Computed values

r2SCAN+rVV10//rev-vdW-DF2 run on Ru(C6H6)(chd) adsorbed on Al-terminated RuAl(100) precovered with 16.1 H per nm², 1.61 nm² cell, chd: 1,3-cyclohexadiene (remark: the same calculation in rev-vdW-DF2 missed its lab check on clean surfaces) finished: adsorption energy (negative if bound) = -1.98 eV
r2SCAN+rVV10//rev-vdW-DF2 run on Si2Cl6 on Si-terminated CoSi2(111) with a preadsorbed CH2CHCH2 density of 5.4 × 10¹⁴ cm⁻², slab cell with a surface area of 1.12 nm² (remark: the same calculation in rev-vdW-DF2 missed its lab check on clean surfaces; the surface itself rearranges) finished: adsorption energy (negative if bound) = -0.63 eV, change in adsorption energy from the clean surface (positive if weaker) = -0.12 eV
ωB97M-V//r2SCAN+rVV10 run on SiMe3(NMe2) adsorbed on GaAs(100)-(2×2), ending in As-S pairs, coverage 0.78 per nm², intact (remark: not checked against measurements) finished: adsorption energy (negative if bound) = -0.74 eV
rev-vdW-DF2 run on H2 on Br-precovered Mo(321) (7.2 Br/nm²), slab cell with a surface area of 1.11 nm² (remark: this method missed its lab check on clean surfaces) finished: adsorption energy (negative if bound) = -0.22 eV
optB88-vdW//rev-vdW-DF2 run on IrCp(CO)2 adsorbed on Ir(111) precovered with 5.6 CO per nm², slab cell with a surface area of 1.61 nm² (remark: the same calculation in rev-vdW-DF2 missed its lab check on clean surfaces; an adsorbate's ring lies on the surface, and has nearly left its metal) finished: adsorption energy (negative if bound) = -2.41 eV, change in adsorption energy from the clean surface (positive if weaker) = 1.04 eV
RPBE-D3//r2SCAN+rVV10 run on ZrCp(NMe2)3 adsorbed on α-cristobalite SiO2(101) with 4.9 F per nm², coverage 0.61 per nm², intact (remark: not checked against measurements; at best metastable, as a reacted form is lower in r2SCAN+rVV10) finished: adsorption energy (negative if bound) = -0.58 eV
r2SCAN+rVV10//rev-vdW-DF2 run on Al(C2H5)3 adsorbed on the Al/Ni-terminated (110) surface of NiAl precovered with 2.4 dmap per nm², 1.64 nm² cell, dmap: 1-dimethylamino-2-propoxide (remark: the same calculation in rev-vdW-DF2 missed its lab check on clean surfaces; it may split as it lands; the layer has a lower arrangement that the search missed) finished: adsorption energy (negative if bound) = -0.56 eV
r2SCAN+rVV10//rev-vdW-DF2 run on atomic I adsorbed on Ru/Si-terminated CsCl-type RuSi(110) precovered with 2.1 tmm per nm², 0.97 nm² cell, tmm: trimethylenemethane (remark: the same calculation in rev-vdW-DF2 missed its lab check on clean surfaces) finished: adsorption energy (negative if bound) = -2.82 eV, change in adsorption energy from the clean surface (positive if weaker) = -0.04 eV
RPBE//rev-vdW-DF2 run on adsorbed SiH4 on tetragonal MoSi2(112) (Si termination, 8.1 Cl/nm² preadsorbed), slab cell with a surface area of 1.24 nm² (remark: the same calculation in rev-vdW-DF2 missed its lab check on clean surfaces; the surface itself rearranges; the layer has a lower arrangement that the search missed; may include a further rebuilding of the surface) finished: adsorption energy (negative if bound) = 0.28 eV, change in adsorption energy from the clean surface (positive if weaker) = 0.17 eV
r2SCAN+rVV10//rev-vdW-DF2 run on SiH2Cl2 adsorbed on Si-terminated NiSi2(111) precovered with 1.7 PF3 per nm², 1.15 nm² cell (remark: the same calculation in rev-vdW-DF2 missed its lab check on clean surfaces; an adsorbed state may be short-lived) finished: adsorption energy (negative if bound) = -0.37 eV, change in adsorption energy from the clean surface (positive if weaker) = 0.00 eV
HSE06-D3//r2SCAN+rVV10 run on adsorbed Cl2 on a bare monoclinic HfO2 (001) surface, intact molecule, surface coverage 0.95 nm^-2 (remark: not checked against measurements; partly dissociated, with a bond stretched by over 18%; the surface is metastable, as it has a lower form; at best metastable, as a reacted form is lower in r2SCAN+rVV10; a bond of the surface opens) finished: adsorption energy (negative if bound) = -0.77 eV
rev-vdW-DF2//r2SCAN+rVV10 run on NH2 adsorbed on fluorinated bixbyite Y2O3(111), with 9.3 F per nm², coverage 0.52 per nm², intact (remark: not checked against measurements; one of several forms of this termination) finished: adsorption energy (negative if bound) = -0.81 eV
r2SCAN+rVV10 in VASP run on NF3 adsorbed on fluorinated β-Ga2O3(010), with 2.9 terminal F and 8.7 bridging F per nm², coverage 0.73 per nm², intact (remark: not checked against measurements; the surface is metastable, as it has a lower form) finished: adsorption energy (negative if bound) = -0.55 eV
rev-vdW-DF2 run on chd adsorbed on Ru(0001) precovered with 1.3 dmbd per nm², 1.59 nm² cell, chd: 1,3-cyclohexadiene, dmbd: 2,3-dimethylbutadiene (remark: this method missed its lab check on clean surfaces) finished: adsorption energy (negative if bound) = -2.13 eV
vdW-DF2 run on SiH2(NEt2)2 adsorbed on W(110), with half a layer of O in threefold hollows (2×1), intact molecule, surface coverage 0.59 nm^-2 (remark: not checked against measurements; at best metastable, as a reacted form is lower in r2SCAN+rVV10) finished: adsorption energy (negative if bound) = -0.47 eV
optB88-vdW//rev-vdW-DF2 run on H2 on Al/Co-terminated CoAl(110) in the presence of preadsorbed CH3 (7.7 × 10¹⁴ cm⁻²), slab cell with a surface area of 0.91 nm² (remark: the same calculation in rev-vdW-DF2 missed its lab check on clean surfaces; it may split as it lands) finished: adsorption energy (negative if bound) = -0.09 eV
r2SCAN+rVV10//rev-vdW-DF2 run on H2 adsorbed on the Si-terminated Mo3Si(110) surface pre-covered by 8.9 Cl nm⁻², slab cell with a surface area of 1.35 nm² (remark: the same calculation in rev-vdW-DF2 missed its lab check on clean surfaces) finished: adsorption energy (negative if bound) = -0.04 eV
HSE06-D3//r2SCAN+rVV10 run on EtSH adsorbed on GaN(10-10), with one NH2 on each top Ga and one H on each top N, intact molecule, surface coverage 1.01 nm^-2 (remark: not checked against measurements) finished: adsorption energy (negative if bound) = -0.55 eV
RPBE//rev-vdW-DF2 run on Ni(CO)4 adsorbed on Ni-terminated δ-Ni2Si(100) (axes b < a < c) precovered with 22.9 Ni per nm², slab cell with a surface area of 1.05 nm² (remark: the same calculation in rev-vdW-DF2 missed its lab check on clean surfaces; it may split as it lands) finished: adsorption energy (negative if bound) = -1.05 eV
ωB97M-V//r2SCAN+rVV10 run on NF3 adsorbed on the clean β-Si3N4(0001) surface, intact molecule, surface coverage 0.67 nm^-2 (remark: not checked against measurements; the surface is metastable, as it has a lower form; at best metastable, as a reacted form is lower in r2SCAN+rVV10) finished: adsorption energy (negative if bound) = -0.66 eV
rev-vdW-DF2//r2SCAN+rVV10 run on GeH4 adsorbed on a free monolayer of h-BN, coverage 0.74 per nm², intact (remark: not checked against measurements) finished: adsorption energy (negative if bound) = -0.19 eV
RPBE-D3//r2SCAN+rVV10 run on OH adsorbed on bare zinc-blende ZnS(110), coverage 0.82 per nm², intact (remark: the same calculation in r2SCAN+rVV10 missed its lab check; the gap nearly closes, so it's sensitive to the cell and method) finished: adsorption energy (negative if bound) = -1.20 eV
RPBE//rev-vdW-DF2 run on surface-bound N(CH3)3 on aluminum-terminated Ni2Al3(10-11) (remark: the same calculation in rev-vdW-DF2 missed its lab check) finished: adsorption energy (negative if bound) = -0.30 eV, formation energy (against CH4(g), NH3(g) and H2(g)) = 2.87 eV
rev-vdW-DF2//r2SCAN+rVV10 run on dicobalt hexacarbonyl tert-butylacetylene adsorbed on bare rutile SnO2(110), intact molecule, surface coverage 0.78 nm^-2 (remark: not checked against measurements; depends on the slab's thickness) finished: adsorption energy (negative if bound) = -1.12 eV
RPBE-D3//r2SCAN+rVV10 run on adsorbed Cr(CO)6 on a bare monoclinic ZrO2 (-111) surface, intact molecule, surface coverage 0.75 nm^-2 (remark: not checked against measurements) finished: adsorption energy (negative if bound) = -0.59 eV
r2SCAN+rVV10//rev-vdW-DF2 run on H2O adsorbed on Si-terminated TaSi2(10-12) precovered with 11.8 O per nm², 1.53 nm² cell (remark: the same calculation in rev-vdW-DF2 missed its lab check on clean surfaces; the surface itself rearranges; the layer rearranges into a lower form than its reference) finished: adsorption energy (negative if bound) = -1.01 eV, change in adsorption energy from the clean surface (positive if weaker) = -0.48 eV
HSE06-D3//r2SCAN+rVV10 run on SF6 adsorbed on the clean p(2×2) Si0.5Ge0.5(100) surface with buckled dimers, intact molecule, surface coverage 0.82 nm^-2 (remark: the same calculation in r2SCAN+rVV10 missed its lab check; one random arrangement of the alloy; at best metastable, as a reacted form is lower in r2SCAN+rVV10) finished: adsorption energy (negative if bound) = -0.28 eV
r2SCAN+rVV10//rev-vdW-DF2 run on PtF4/PtSi(011) (b < a < c setting, Si-terminated) with 12.7 Pt/nm² preadsorbed, slab cell with a surface area of 1.58 nm² (remark: the same calculation in rev-vdW-DF2 missed its lab check on clean surfaces; the surface itself rearranges; the layer rearranges into a lower form than its reference; an adsorbed state may be short-lived; the layer is metastable) finished: adsorption energy (negative if bound) = -4.50 eV, change in adsorption energy from the clean surface (positive if weaker) = 1.69 eV
optB88-vdW//rev-vdW-DF2 run on Rh(100) with adsorbed Al(CH3)F2 (remark: the same calculation in rev-vdW-DF2 missed its lab check; some starts fell apart, so it may be short-lived) finished: adsorption energy (negative if bound) = -1.31 eV, formation energy (against Al(s), CH4(g), HF(g) and H2(g)) = -3.66 eV
ωB97M-V//r2SCAN+rVV10 run on acetic acid adsorbed on chlorinated α-Al2O3(0001), with 5.1 terminal Cl and 5.1 bridging OH per nm², intact molecule, surface coverage 0.73 nm^-2 (remark: not checked against measurements) finished: adsorption energy (negative if bound) = -1.15 eV
HSE06-D3//r2SCAN+rVV10 run on iPrOH adsorbed on Ge(100)-(2×1), with one OH and one H on each dimer, and every OH on the same side of the row, intact molecule, surface coverage 0.78 nm^-2 (remark: not checked against measurements) finished: adsorption energy (negative if bound) = -0.85 eV
r2SCAN+rVV10//rev-vdW-DF2 run on Si2H6 adsorbed on Si-terminated IrSi(011) (axes b < a < c) precovered with 5.1 F per nm², 1.57 nm² cell (remark: the same calculation in rev-vdW-DF2 missed its lab check on clean surfaces; an adsorbed state may be short-lived; it may split as it lands) finished: adsorption energy (negative if bound) = -0.87 eV